DFT results

With vdW-DF-cx, we obtain for the (100) NbW2 surface (Fmmm) (6.4 Å film) a work function of 4.30 eV.